Computed values

| Compound | Symmetry | Method | Net moment [μB/atom] |
|---|---|---|---|
| Cs2MnF2Cl4 | I4/mmm | DFT (PBEsol) | 0.3 |